Calculated properties

## Hf2TeSe in #187
DFT (r2SCAN) results
mass density: 11.11 g cm⁻³
mean nearest-neighbor separation: 2.771 Å
a-axis lattice constant: 3.563 Å
c-axis length: 7.663 Å
⟨d_NN⟩ (Hf site, 6-fold coordination): 2.812 Å

## ZrHf2SiC4 in R3m
DFT (r2SCAN) results
mass density: 9.386 g cm⁻³
mean nearest-neighbor separation: 2.243 Å
a-axis lattice constant: 3.219 Å
c-axis length: 31.01 Å
⟨d_NN⟩ (Hf site, 6-fold coordination): 2.297 Å

## K2SiBr6 in I4/m
hybrid DFT (HSE06) results
mass density: 3.426 g cm⁻³
mean nearest-neighbor separation: 2.642 Å
a-axis lattice constant: 7.294 Å
c-axis length: 10.67 Å
⟨d_NN⟩ (Si site, 6-fold coordination): 2.402 Å

## Co3Zn in #44
DFT-PBEsol results
mass density: 9.209 g cm⁻³
mean nearest-neighbor separation: 2.423 Å
a-axis lattice constant: 2.549 Å
lattice parameter b: 8.120 Å
c-axis length: 4.219 Å
⟨d_NN⟩ (Co site, 12-fold coordination): 2.491 Å

## BaSn7P10 in #1
DFT (r2SCAN) results
mass density: 4.439 g cm⁻³
mean nearest-neighbor separation: 2.562 Å
a-axis lattice constant: 6.792 Å
lattice parameter b: 8.831 Å
c-axis length: 8.883 Å
⟨d_NN⟩ (Sn site, 4-fold coordination): 2.529 Å

## SrAlB2O6 in #148
DFT-PBEsol results
mass density: 3.576 g cm⁻³
mean nearest-neighbor separation: 1.541 Å
a-axis lattice constant: 4.841 Å
c-axis length: 15.94 Å
⟨d_NN⟩ (Al site, 6-fold coordination): 1.898 Å

## V4RhPt in #216
DFT (r2SCAN) results
mass density: 10.39 g cm⁻³
mean nearest-neighbor separation: 2.554 Å
a-axis lattice constant: 6.844 Å
⟨d_NN⟩ (V site, 6-fold coordination): 2.420 Å

## Co3Ga in #71
DFT-PBEsol results
mass density: 9.099 g cm⁻³
mean nearest-neighbor separation: 2.439 Å
a-axis lattice constant: 2.885 Å
lattice parameter b: 3.933 Å
c-axis length: 7.928 Å
⟨d_NN⟩ (Co site, 14-fold coordination): 2.607 Å

## Ir4MgZnHf2 in #139
DFT (r2SCAN) results
mass density: 16.16 g cm⁻³
mean nearest-neighbor separation: 2.732 Å
a-axis lattice constant: 6.109 Å
c-axis length: 6.694 Å
⟨d_NN⟩ (Hf site, 8-fold coordination): 2.732 Å

## Ga6AsBi5 in C222
DFT (r2SCAN) results
mass density: 7.028 g cm⁻³
mean nearest-neighbor separation: 2.643 Å
a-axis lattice constant: 6.235 Å
lattice parameter b: 18.68 Å
c-axis length: 6.241 Å
⟨d_NN⟩ (Bi site, 4-fold coordination): 2.739 Å

## Hf4IrRhCo2 in #38
DFT-PBEsol results
mass density: 14.17 g cm⁻³
mean nearest-neighbor separation: 2.673 Å
a-axis lattice constant: 4.238 Å
lattice parameter b: 3.243 Å
c-axis length: 19.21 Å
mean distance between the Hf site and its first-shell neighbors: 2.855 Å

## In4GaN5 in #82
DFT (r2SCAN) results
mass density: 6.763 g cm⁻³
mean nearest-neighbor separation: 2.060 Å
a-axis lattice constant: 7.743 Å
c-axis length: 4.907 Å
⟨d_NN⟩ (N site, 4-fold coordination): 2.125 Å

## NbWNi2Rh2 in #44
DFT (r2SCAN) results
mass density: 12.12 g cm⁻³
mean nearest-neighbor separation: 2.523 Å
a-axis lattice constant: 4.707 Å
lattice parameter b: 5.085 Å
c-axis length: 6.866 Å
⟨d_NN⟩ (Ni site, 6-fold coordination): 2.410 Å

## Mo3MnSn2C2 in #156
DFT (r2SCAN) results
mass density: 8.546 g cm⁻³
mean nearest-neighbor separation: 2.319 Å
a-axis lattice constant: 3.193 Å
c-axis length: 13.30 Å
mean distance between the Sn site and its first-shell neighbors: 3.138 Å

## V6Cr5Ga in #71
DFT (r2SCAN) results
mass density: 7.083 g cm⁻³
mean nearest-neighbor separation: 2.502 Å
a-axis lattice constant: 4.103 Å
lattice parameter b: 5.846 Å
c-axis length: 12.42 Å
⟨d_NN⟩ (Ga site, 14-fold coordination): 2.711 Å

## Sr12Ag2TlIn in #65
DFT (r2SCAN) results
mass density: 3.777 g cm⁻³
mean nearest-neighbor separation: 3.601 Å
a-axis lattice constant: 8.121 Å
lattice parameter b: 21.14 Å
c-axis length: 8.125 Å
⟨d_NN⟩ (Tl site, 8-fold coordination): 3.446 Å

## C4H9P7 in #11
r²SCAN+D3(BJ) results
mass density: 1.647 g cm⁻³
mean nearest-neighbor separation: 1.386 Å
a-axis lattice constant: 8.516 Å
lattice parameter b: 5.462 Å
c-axis length: 12.03 Å
cell angle beta (conventional cell): 99.23 °

## Mn2Te in Cmcm
rVV10 results
remark: not the ground state; doubtful
mass density: 6.614 g cm⁻³
mean nearest-neighbor separation: 2.603 Å
a-axis lattice constant: 3.730 Å
lattice parameter b: 17.17 Å
c-axis length: 3.723 Å
⟨d_NN⟩ (Mn site, 10-fold coordination): 2.621 Å

## VAu in #123
DFT (r2SCAN) results
remark: not the ground state; doubtful
mass density: 13.53 g cm⁻³
mean nearest-neighbor separation: 2.721 Å
a-axis lattice constant: 2.721 Å
c-axis length: 4.111 Å
⟨d_NN⟩ (Au site, 12-fold coordination): 2.784 Å

## Be2SnGeBi4 in #82
DFT (r2SCAN) results
mass density: 7.353 g cm⁻³
mean nearest-neighbor separation: 2.605 Å
a-axis lattice constant: 6.159 Å
c-axis length: 12.45 Å
⟨d_NN⟩ (Bi site, 4-fold coordination): 2.686 Å

## CuGaTi2S6 in #146
DFT-PBEsol results
mass density: 4.069 g cm⁻³
mean nearest-neighbor separation: 2.359 Å
a-axis lattice constant: 6.012 Å
c-axis length: 16.48 Å
mean distance between the S site and its first-shell neighbors: 2.410 Å

## In3Ga2P2As3 in R3m
DFT (r2SCAN) results
mass density: 5.093 g cm⁻³
mean nearest-neighbor separation: 2.500 Å
a-axis lattice constant: 4.135 Å
c-axis length: 50.90 Å
⟨d_NN⟩ (As site, 4-fold coordination): 2.547 Å

## W2Zr2S5Se3 in #156
r²SCAN+rVV10 results
mass density: 6.087 g cm⁻³
mean nearest-neighbor separation: 2.532 Å
a-axis lattice constant: 3.508 Å
c-axis length: 24.26 Å
⟨d_NN⟩ (Zr site, 6-fold coordination): 2.560 Å

## NbWCu2Al4 in #5
DFT (r2SCAN) results
mass density: 7.291 g cm⁻³
mean nearest-neighbor separation: 2.574 Å
a-axis lattice constant: 5.198 Å
lattice parameter b: 15.61 Å
c-axis length: 8.620 Å
cell angle beta (conventional cell): 90.00 °